When Au5Ag5Pt2 (Pmmm) (uniaxial strain ∥ [010]: -2%) is calculated with DFT-PBEsol (remark: doubtful), the elastic strain energy is 1.877 meV per atom.
We ran SOGGA on tantalum diarsenide (C2/m) (uniaxial strain ∥ [010]: -3%) and found that its elastic strain energy is 10.90 meV per atom and its axial stress under uniaxial loading (tensile positive) is -6.747 GPa.
When ordered LuSc3Sb0.5As3.5 (Imm2) (+2% uniaxial deformation along [010], cell otherwise fixed) is calculated with DFT-PBEsol, the elastic strain energy is 4.486 meV per atom and the axial stress under uniaxial loading (tensile positive) is 3.515 GPa.
We ran PET-OMat-S (machine-learned potential) on Ni3Pt4Pd (I4/mmm) (+1% equibiaxial strain in (110)) and found that its elastic strain energy is 2.818 meV per atom and its mean in-plane normal stress in the tension-positive convention is 3.219 GPa.
We ran CHGNet 0.3.0 (machine-learned potential) on Sn6S5 (C2/m) (+1.6% uniaxial strain along [001]) (remark: doubtful: it relaxed to a cell whose proportions differ from the given one's by over 8%) and found that its elastic strain energy is 0.039 meV per atom and its axial stress under uniaxial loading (tensile positive) is 0.031 GPa.
When Mg2GeSe4 (Fd-3m) (-0.75% equibiaxial strain in (001)) is calculated with DFT (r2SCAN), the elastic strain energy is 0.725 meV per atom and the mean in-plane normal stress in the tension-positive convention is -0.656 GPa.
When 3R-gallium(II) selenide (+2.4% uniaxial deformation along [1-100], cell otherwise fixed) is calculated with r2SCAN+D3(BJ), the elastic strain energy is 4.335 meV per atom and the axial stress under uniaxial loading (tensile positive) is 2.423 GPa.
When ordered Cs1.5Rb1.5Bi (P3m1) (-1.6% equibiaxial strain in (0001)) is calculated with PET-OMAD-S (machine-learned potential), the elastic strain energy is 2.022 meV per atom and the mean in-plane normal stress in the tension-positive convention is -0.393 GPa.
When ordered KTa0.75Nb0.25O3 (Im-3m) (+2% equibiaxial strain in (111)) is calculated with DFT-PBEsol, the elastic strain energy is 10.68 meV per atom and the mean in-plane normal stress in the tension-positive convention is 6.790 GPa.
When In2Zn2S5 (R3m) (-0.75% equibiaxial strain in (11-20)) is calculated with SevenNet-l3i5+D3(BJ) (machine-learned potential), the elastic strain energy is 0.676 meV per atom and the mean in-plane normal stress in the tension-positive convention is -0.657 GPa.
We ran CHGNet 0.3.0 (machine-learned potential) on ZrTaMo4 (Cmmm) (+3.6% shear strain between [010] and [001]) and found that its elastic strain energy is 0.857 meV per atom and its tangential stress is 0.471 GPa.
We ran PET-MAD-S 1.6 (machine-learned potential) on CaTi2O4 (Cmcm) (+1% biaxial strain in the (001) plane) and found that its elastic strain energy is 2.099 meV per atom and its mean in-plane normal stress in the tension-positive convention is 3.150 GPa.
We ran PET-MAD-S 1.6 (machine-learned potential) on LaMg2As2 (P-3m1) ((0001) in-plane biaxial strain of +4.5%, no out-of-plane cell relaxation) and found that its elastic strain energy is 39.23 meV per atom and its mean in-plane normal stress in the tension-positive convention is 5.256 GPa.
When potassium manganese trichloride (Pm-3m) ((111) in-plane biaxial strain of -3%, no out-of-plane cell relaxation) is calculated with DFT (r2SCAN) (remark: doubtful: two programs disagree under PBEsol), the elastic strain energy is 12.90 meV per atom.
We ran MACE-MPA-0 (machine-learned potential) on delafossite CoPdO2 (R-3m) (+1.2% shear deformation between [1-100] and [0001]) and found that its elastic strain energy is 0.087 meV per atom and its tangential stress is 0.215 GPa.
We ran PET-OMat-S (machine-learned potential) on InCu2TlCl6 (R-3) (-2.25% uniaxial deformation along [11-20], cell otherwise fixed) and found that its elastic strain energy is 1.558 meV per atom and its axial stress under uniaxial loading (tensile positive) is -0.734 GPa.
We ran SevenNet-0 (machine-learned potential) on La2Mn2O5 (Pbam) (+4.5% shear strain between [001] and [010]) and found that its elastic strain energy is 3.140 meV per atom and its tangential stress is 1.475 GPa.
When guanajuatite (bismuth triselenide) (+1.5% uniaxial deformation along [010], cell otherwise fixed) is calculated with PET-OMat-S (machine-learned potential), the elastic strain energy is 1.278 meV per atom and the axial stress under uniaxial loading (tensile positive) is 0.873 GPa.
When Ga4SnS7 (Pc) (+2% equibiaxial strain in (001)) is calculated with MACE-MPA-0 (machine-learned potential), the elastic strain energy is 4.233 meV per atom and the mean in-plane normal stress in the tension-positive convention is 1.309 GPa.
We ran DFT-PBEsol on Y2Ru2O7 (Fd-3m) (-2% biaxial strain in the (001) plane) (remark: doubtful) and found that its elastic strain energy is 10.36 meV per atom and its mean in-plane normal stress in the tension-positive convention is -6.956 GPa.
When Ni3Pd2Fe2 (C2/m) (-0.8% equibiaxial strain in (001)) is calculated with PET-OMat-S (machine-learned potential), the elastic strain energy is 1.735 meV per atom and the mean in-plane normal stress in the tension-positive convention is -2.915 GPa.
When Al2CuS3I (Cm) (uniaxial strain ∥ [100]: +1.5%) is calculated with PET-MAD-S 1.6 (machine-learned potential), the elastic strain energy is 1.172 meV per atom and the axial stress under uniaxial loading (tensile positive) is 1.138 GPa.
We ran PET-OMAD-S (machine-learned potential) on Sc3O (P6_322) (+1% equibiaxial strain in (0001)) and found that its elastic strain energy is 1.856 meV per atom and its mean in-plane normal stress in the tension-positive convention is 1.715 GPa.
When Ag2Te2Se (C2/m) ((001) in-plane biaxial strain of -4.5%, no out-of-plane cell relaxation) is calculated with DFT-PBEsol (remark: doubtful), the elastic strain energy is 44.91 meV per atom.
We ran PET-OMat-S (machine-learned potential) on GaPt2Fe (I4/mmm) (+2% uniaxial deformation along [001], cell otherwise fixed) and found that its elastic strain energy is 4.270 meV per atom and its axial stress under uniaxial loading (tensile positive) is 4.766 GPa.
When Ag3Cl5 (C2/m) (+1% uniaxial strain along [010]) is calculated with PET-OMat-S (machine-learned potential), the elastic strain energy is 0.045 meV per atom and the axial stress under uniaxial loading (tensile positive) is 0.063 GPa.
When ZrSe2O6 (P-3m1) (-3% equibiaxial strain in (0001)) is calculated with r2SCAN+D3(BJ), the elastic strain energy is 17.05 meV per atom and the mean in-plane normal stress in the tension-positive convention is -5.713 GPa.
We ran SevenNet-l3i5 (machine-learned potential) on SnSb3 (R-3m) (uniaxial strain ∥ [11-20]: +2%) and found that its elastic strain energy is 1.425 meV per atom and its axial stress under uniaxial loading (tensile positive) is 0.719 GPa.
When MgMnNb6 (Pm-3) (uniaxial strain ∥ [111]: -0.8%) is calculated with r2SCAN+SOC, the elastic strain energy is 0.264 meV per atom and the axial stress under uniaxial loading (tensile positive) is -0.618 GPa.
We ran DFT (r2SCAN) on WAlInO6 (P-31c) ((11-20) in-plane biaxial strain of +2.4%, no out-of-plane cell relaxation) and found that its elastic strain energy is 14.51 meV per atom and its mean in-plane normal stress in the tension-positive convention is 8.797 GPa.
When post-perovskite iron sesquioxide (Cmcm) (-1.6% equibiaxial strain in (001)) is calculated with rigid-ion Morse (force field), the elastic strain energy is 7.252 meV per atom and the mean in-plane normal stress in the tension-positive convention is -8.257 GPa.
We ran DFT (LDA) on C2Cl4N3P (Cmcm) (+0.75% equibiaxial strain in (010)) and found that its elastic strain energy is 0.174 meV per atom and its mean in-plane normal stress in the tension-positive convention is 0.200 GPa.